Ba$_{2}$NiRhGa$_{6}$ [R$\bar{3}$m, #166] | DFT-r2SCAN | modulus of the gallium nuclear quadrupole coupling e²Qq/h 43.7 MHz | highest-frequency Ga NQR line 22.0 MHz
MnPd$_{2}$Te$_{2}$ [Ibam, #72] | DFT-r2SCAN | modulus of the palladium nuclear quadrupole coupling e²Qq/h 33.7 MHz | highest-frequency Pd NQR line 10.1 MHz | principal component of the electric field gradient at the tellurium site -11.3 ×10²¹ V/m² | asymmetry parameter η of the Te EFG tensor 0.15
CaIr$_{2}$GaSi [P4/nmm, #129] | DFT-r2SCAN | modulus of the gallium nuclear quadrupole coupling e²Qq/h 8.42 MHz | highest-frequency Ga NQR line 4.21 MHz | principal component of the electric field gradient at the silicon site -2.36 ×10²¹ V/m² | asymmetry parameter η of the Si EFG tensor 0.00
CaPd$_{4}$CuGa$_{2}$ [R$\bar{3}$m, #166] | DFT-r2SCAN | modulus of the copper nuclear quadrupole coupling e²Qq/h 6.52 MHz | highest-frequency Cu NQR line 3.26 MHz | principal component of the electric field gradient at the gallium site 6.69 ×10²¹ V/m² | asymmetry parameter η of the Ga EFG tensor 0.00 | modulus of the gallium nuclear quadrupole coupling e²Qq/h 27.7 MHz | highest-frequency Ga NQR line 13.8 MHz
TaPd$_{4}$Pt$_{4}$ [I4/mmm, #139] | DFT-r2SCAN | modulus of the palladium nuclear quadrupole coupling e²Qq/h 64.1 MHz | highest-frequency Pd NQR line 18.6 MHz
Cs$_{2}$Li$_{4}$BiSb [Pmm2, #25] | r2SCAN+rVV10 | modulus of the antimony nuclear quadrupole coupling e²Qq/h 80.4 MHz | highest-frequency Sb NQR line 23.7 MHz
CoTi$_{3}$S$_{6}$ [P$\bar{3}$1c, #163] | DFT-r2SCAN | modulus of the sulfur nuclear quadrupole coupling e²Qq/h 4.85 MHz | highest-frequency S NQR line 2.44 MHz
BaSr$_{2}$In$_{3}$ [P4/mmm, #123] | DFT-r2SCAN | modulus of the strontium nuclear quadrupole coupling e²Qq/h 3.22 MHz | highest-frequency Sr NQR line 0.537 MHz